Y4Al4O11 (Pm), Vac(Al)⁰ center (5-fold site), 38-atom host supercell; LMBJ; total spin moment per cell: 1 Bohr magnetons; maximum spin magnetic moment on a single atom: 0.098 Bohr magnetons
Mg2Al2S2Se3, Al(Mg)⁰ center in a sheet, 36-atom host supercell; HISS (remark: doubtful); total spin moment per cell: 0.500 Bohr magnetons; maximum spin magnetic moment on a single atom: 0.021 Bohr magnetons
MgYGaS4 (Imma), neutral Mg-on-Ga antisite, 28-atom cell; DFT (PBEsol) (remark: doubtful); total spin moment per cell: 0.008 Bohr magnetons; maximum spin magnetic moment on a single atom: 0.001 Bohr magnetons
ordered Cd0.25Zn0.75O (P2_1), As(O) center (site 1 of 4), substituted fraction x = 1/16; DFT (LDA); total spin moment per cell: 1.012 Bohr magnetons; maximum spin magnetic moment on a single atom: 0.401 Bohr magnetons
Ba3InSe4Cl (I4/mcm), Vac(Cl)⁰ center, 36-atom host supercell; PBEsol+D3 (remark: doubtful: the result may owe much to the strain of another method's geometry); total spin moment per cell: 0.000 Bohr magnetons; maximum spin magnetic moment on a single atom: 0.000 Bohr magnetons
CuAl2-type iron digermanide, Cr(Fe) center, substituted fraction x = 1/8; MGGAC (remark: doubtful); total spin moment per cell: 12.43 Bohr magnetons
Sr2B2S5 (P1), P(S) center (site 5 of 5), substituted fraction x = 1/20; DFT (PBEsol); total spin moment per cell: 1 Bohr magnetons; maximum spin magnetic moment on a single atom: 0.233 Bohr magnetons
cotunnite HfO2 (Pnma), Re substituting for Hf, 1 in 8; DFT (r2SCAN); total spin moment per cell: 3 Bohr magnetons
ScCr2AlS6 (R3), Ga(Al) center, substituted fraction x = 1/4; DFT (PBEsol); total spin moment per cell: 24 Bohr magnetons; maximum spin magnetic moment on a single atom: 2.706 Bohr magnetons
Te4O9 (R-3), Zr(Te) center (6-fold site), substituted fraction x = 1/8; HLE17; total spin moment per cell: 1.997 Bohr magnetons; maximum spin magnetic moment on a single atom: 0.156 Bohr magnetons
GaVO4 (Pnc2), Si substituting for Ga, 25% Si; vdW-DF2; total spin moment per cell: 0.999 Bohr magnetons; maximum spin magnetic moment on a single atom: 0.754 Bohr magnetons
K2NiF4-type Ca2SiO4 (I4/mmm), Ti substituting for Ca, 1 in 10; DFT (r2SCAN); total spin moment per cell: 2 Bohr magnetons; maximum spin magnetic moment on a single atom: 1.444 Bohr magnetons
Cs2NiCl5 (I4mm), Vac(Cl)⁰ center (site 2 of 2), 32-atom host supercell; r2SCAN+rVV10; total spin moment per cell: 5 Bohr magnetons; maximum spin magnetic moment on a single atom: 1.578 Bohr magnetons
RbAgO2 (C2/c), N(O) center, substituted fraction x = 1/16; r2SCAN+D4; total spin moment per cell: 1 Bohr magnetons; maximum spin magnetic moment on a single atom: 0.786 Bohr magnetons
Sr2OsO6 (P-3), Sc(Sr) center, substituted fraction x = 1/6; WC; total spin moment per cell: 0.990 Bohr magnetons; maximum spin magnetic moment on a single atom: 0.184 Bohr magnetons
Sr2ZrMnO6 (Fm-3m), K substituting for Sr, 1 in 8; r2SCAN-L (remark: not the ground state; doubtful: the moment doesn't fit the electron count, so bands are partly filled on this k-mesh); total spin moment per cell: 12.19 Bohr magnetons; maximum spin magnetic moment on a single atom: 2.580 Bohr magnetons
Rb2VAs2 (Ibam), Bi substituting for V, 1 in 6; DFT (LDA); total spin moment per cell: 4 Bohr magnetons; maximum spin magnetic moment on a single atom: 1.514 Bohr magnetons
barium hexafluoroiridate(IV) (R-3m), K(Ba) center, substituted fraction x = 1/8; DFT (r2SCAN); total spin moment per cell: 9 Bohr magnetons; maximum spin magnetic moment on a single atom: 0.721 Bohr magnetons
M-yttrium niobate, Br(O) center (4-fold site), substituted fraction x = 1/16; PBEsol+SOC; total spin moment per cell: 0.997 Bohr magnetons; maximum spin magnetic moment on a single atom: 0.522 Bohr magnetons; maximum on-site orbital magnetic moment (absolute value): 0.037 Bohr magnetons
geikielite (magnesium titanate) (R-3), Y(Mg) center, substituted fraction x = 1/8; DFT (r2SCAN); total spin moment per cell: 1 Bohr magnetons; maximum spin magnetic moment on a single atom: 0.404 Bohr magnetons
TiAuAl (F-43m), Hg(Al) center, substituted fraction x = 1/8; r2SCAN+rVV10 (remark: doubtful: the moment doesn't fit the electron count, so bands are partly filled on this k-mesh); total spin moment per cell: 0.791 Bohr magnetons; maximum spin magnetic moment on a single atom: 0.184 Bohr magnetons
ordered Sc0.5In0.5N (C2/c), N(i)⁰ center, 32-atom host supercell; r2SCAN+D3(BJ)-ATM; total spin moment per cell: 1 Bohr magnetons; maximum spin magnetic moment on a single atom: 0.195 Bohr magnetons
monazite-type CaSeO4 (P21/c), neutral Ca vacancy, 24-atom cell; PBEsol+SOC; total spin moment per cell: 1.994 Bohr magnetons; maximum spin magnetic moment on a single atom: 0.456 Bohr magnetons; maximum on-site orbital magnetic moment (absolute value): 0.003 Bohr magnetons
CsAg3F6 (P1), Cd substituting for Ag (site 1 of 3), 1 in 9; DFT (PBEsol) (remark: doubtful); total spin moment per cell: 0.416 Bohr magnetons; maximum spin magnetic moment on a single atom: 0.070 Bohr magnetons